First-principles data

- TaCo4Cu (F-43m), Au substituting for Cu, 1 in 4: DFT-LDA (remark: doubtful: it includes the strain energy of another functional's geometry) substitution energy -0.14 eV
- ordered LaPt<sub>2</sub>Ga<sub>1.5</sub>Al<sub>0.5</sub> (P-4m2), Ba<sub>La</sub>, site fraction 1/8: hybrid DFT (HSE06) substitution energy 1.46 eV
- Pd<sub>5</sub>Ge (C2/m), Pt<sub>Pd</sub> (next to 2 Ge and 9 Pd), site fraction 1/30: DFT-LDA (remark: doubtful: it includes the strain energy of another functional's geometry) substitution energy 0.15 eV
- ordered In<sub>0.75</sub>Al<sub>0.25</sub>P<sub>0.5</sub>Sb<sub>0.5</sub> (P1), Si<sub>Al</sub> (next to 3 P and 1 Sb), site fraction 1/4: SCAN (remark: doubtful: it includes the strain energy of another functional's geometry) substitution energy 1.82 eV